Calculated properties

## Li3SmTb2Te6 (space group C2/m)
HSE06 results
remark: 4f levels left out
calculated least direct gap: 2.15 eV
calculated band gap with spin-orbit coupling: 1.17 eV
calculated least direct gap with spin-orbit coupling: 2.03 eV

## Cs4RbF6 (space group R-3c)
HSE06 results
calculated least direct gap: 0.33 eV